Calculated properties

compound	symmetry	system	method	result	measured
tetragonal GaSc₂N₃ (0 0 1)	I4/mmm, #139	thickness t = 13.2 Å	r2SCAN meta-GGA	ionization potential 3.57 eV	-
B20 RuGe	P2₁3, #198	-	DFT (PBE)	lattice constant a 4.888 Å; density 9.878 g/cm³; mean distance to the nearest neighbour 2.470 Å; shortest distance between two atoms 2.470 Å	a = 4.85 Å (cubic)